With DFT (r2SCAN), we obtain for AgZnGaTe<sub>3</sub> (No. 20) a K<sub>0</sub> of 47 GPa.
Calculations on Ba<sub>2</sub>MnO<sub>4</sub> (No. 139) with r2SCAN+U yield a K<sub>0</sub> of 109 GPa.
Calculations on Ca5Pt2 (C2/c) with DFT (r2SCAN) yield a K<sub>0</sub> of 39 GPa.
With DFT (PBEsol), we obtain for Zr<sub>7</sub>In<sub>3</sub>N<sub>2</sub> (No. 65) a K<sub>0</sub> of 135 GPa.
Calculations on Sc<sub>2</sub>Rh<sub>6</sub>P (No. 225) with DFT (r2SCAN) yield a K<sub>0</sub> of 202 GPa.
With DFT (r2SCAN), we obtain for Y<sub>3</sub>ZrO (No. 221) a K<sub>0</sub> of 71 GPa.
Measurements on HfO2 (PbCl2 type, Pnma) find a bulk modulus of 340 GPa. Calculations on hafnium oxide (No. 137) with r2SCAN+rVV10 yield a K<sub>0</sub> of 210 GPa.
With DFT (LDA), we obtain for Zr5Sn3 (P63/mcm) a K<sub>0</sub> of 121 GPa.
Calculations on BiSbTe<sub>3</sub> (No. 160) with r2SCAN+D4 yield a K<sub>0</sub> of 27 GPa.
With DFT (r2SCAN), we obtain for Tl3TaS4 (I-43m) a K<sub>0</sub> of 24 GPa.
With r2SCAN+U, we obtain for orthorhombic sodium manganese dioxide a K<sub>0</sub> of 104 GPa.
Calculations on KV<sub>3</sub>O<sub>7</sub> (No. 12) with r2SCAN+U yield a K<sub>0</sub> of 71 GPa.
Calculations on ScRhIn (P-62m) with r2SCAN+rVV10 yield a K<sub>0</sub> of 123 GPa.
Calculations on Mg<sub>3</sub>Si<sub>2</sub>Se<sub>6</sub> (No. 163) with r2SCAN+rVV10 yield a K<sub>0</sub> of 47 GPa.
Calculations on Ru<sub>5</sub>Rh<sub>7</sub> (No. 38) with r2SCAN+rVV10 yield a K<sub>0</sub> of 318 GPa.
With DFT (LDA), we obtain for Hf3Zr5N8 (R-3m) a K<sub>0</sub> of 290 GPa.